Simulation summary

rev-vdW-DF2 gives boron adatom on the (10-15) surface of ruthenium a net adsorbate charge (Bader partitioning of the electron density) of -0.12 e, a Δφ on adsorption at 1.35 nm² per adsorbate of 0.06 eV and a top harmonic vibrational frequency of the adsorbed species of 513 1/cm.

rev-vdW-DF2 gives adsorbed CH2N on Al/Rh-terminated RhAl(110) a net adsorbate charge (Bader partitioning of the electron density) of -0.88 e, a Δφ on adsorption at 1.01 nm² per adsorbate of -0.33 eV and a top harmonic vibrational frequency of the adsorbed species of 3052 1/cm.